PdFeSi (#189) by DFT-r2SCAN => crystal density 8.08 g/cm3, decomposition energy (negative if stable) 114 meV per atom, atomisation energy per atom 4.82 eV per atom, N(EF) 0.39 per eV per atom
LaTmSc2O6 (Pmc21) by DFT-r2SCAN => crystal density 6.50 g/cm3
MoTa3C4 (#221) by DFT-r2SCAN => crystal density 13.04 g/cm3, decomposition energy (negative if stable) 85 meV per atom, atomisation energy per atom 7.96 eV per atom, N(EF) 0.40 per eV per atom
RhCo7Sc8 (#221) by DFT (LDA) => crystal density 6.40 g/cm3, decomposition energy (negative if stable) 5 meV per atom, N(EF) 0.47 per eV per atom
MoSn2S2 (#187) by vdW-DF-cx => crystal density 6.11 g/cm3, decomposition energy (negative if stable) 81 meV per atom, N(EF) 0.33 per eV per atom
POF3 (#164) by r2SCAN+rVV10 => crystal density 1.41 g/cm3, decomposition energy (negative if stable) 58 meV per atom, atomisation energy per atom 4.40 eV per atom; vs experiment: POF3 (phase not stated): density 1.7 g/cm³ (at the melting point)
Ga3OBr5 (#2) by r2SCAN+rVV10 => crystal density 4.00 g/cm3, decomposition energy (negative if stable) 32 meV per atom, atomisation energy per atom 3.21 eV per atom
Hf2B2C (R-3m) by DFT-r2SCAN => crystal density 11.85 g/cm3, decomposition energy (negative if stable) 34 meV per atom, atomisation energy per atom 7.59 eV per atom, N(EF) 0.09 per eV per atom
MgNaKGeO4 (#29) by r2SCAN+rVV10 => crystal density 3.35 g/cm3, decomposition energy (negative if stable) 3 meV per atom, atomisation energy per atom 4.66 eV per atom
Mg12LuLiSe13S (#156) by r2SCAN+rVV10 => crystal density 4.41 g/cm3, decomposition energy (negative if stable) 25 meV per atom, atomisation energy per atom 3.88 eV per atom
Sc3P2S (#164) by DFT-r2SCAN => crystal density 3.42 g/cm3, decomposition energy (negative if stable) 10 meV per atom, N(EF) 0.25 per eV per atom
Cu3Si2 (#166) by DFT-r2SCAN => crystal density 6.72 g/cm3, decomposition energy (negative if stable) 187 meV per atom, atomisation energy per atom 4.08 eV per atom, N(EF) 0.26 per eV per atom
Mo2Te3Se (#194) by r2SCAN+rVV10 => crystal density 7.38 g/cm3, decomposition energy (negative if stable) 9 meV per atom, atomisation energy per atom 4.11 eV per atom
SnZnSbP (#9) by r2SCAN+rVV10 => crystal density 5.31 g/cm3, decomposition energy (negative if stable) 24 meV per atom, atomisation energy per atom 3.02 eV per atom
Zn2Hg (#227) by r2SCAN+rVV10 => crystal density 10.85 g/cm3, atomisation energy per atom 1.25 eV per atom, N(EF) 0.302 per eV per atom
Ni5O8 (#186) by r2SCAN+U => crystal density 5.10 g/cm3, decomposition energy (negative if stable) 117 meV per atom
AlTiBO5 (P-1) by r2SCAN+U => crystal density 3.87 g/cm3, decomposition energy (negative if stable) 106 meV per atom
Ti4Li3O8 (#8) by DFT-r2SCAN => crystal density 4.10 g/cm3, decomposition energy (negative if stable) 9 meV per atom, atomisation energy per atom 6.05 eV per atom, N(EF) 0.16 per eV per atom
Be2Sc (#191) by DFT-r2SCAN => crystal density 2.53 g/cm3, decomposition energy (negative if stable) 113 meV per atom, atomisation energy per atom 3.93 eV per atom, N(EF) 0.48 per eV per atom
Lu2PtB3C3Bi (R3) by DFT-r2SCAN => crystal density 9.02 g/cm3, decomposition energy (negative if stable) 115 meV per atom, atomisation energy per atom 6.30 eV per atom
La2TiTaO3N3 (Pc) by DFT-r2SCAN => crystal density 7.71 g/cm3, decomposition energy (negative if stable) 3 meV per atom, atomisation energy per atom 6.96 eV per atom
ThLa2O4Te (#123) by r2SCAN+rVV10 => crystal density 7.62 g/cm3, decomposition energy (negative if stable) 13 meV per atom, atomisation energy per atom 7.26 eV per atom
TbPdAs2 (P4/nmm) by DFT-r2SCAN => crystal density 8.79 g/cm3, N(EF) 0.745 per eV per atom
Pd2I3Br (#4) by DFT-r2SCAN => crystal density 5.36 g/cm3, decomposition energy (negative if stable) 24 meV per atom, atomisation energy per atom 2.52 eV per atom